Compound, Case, Method, Remark, net Si deposition per ALD cycle at 300 °C [atoms/nm²], net Ti deposition per ALD cycle at 300 °C [atoms/nm²]
TiF4/purge/SiH4/purge sequence for thermal TiSi2 ALD on C54-TiSi2(111) with Si termination, "doses: 10 Pa for 2 s then 100 Pa for 10 s, with 5 s purges", a mean-field microkinetic model on optB88-vdW//rev-vdW-DF2 (worse than guessing on published processes), "this model missed its lab check; some by-products' volatility is assumed; saturation is unsure, as dense layers rebuild the surface; self-limited growth", 5.5, 2.7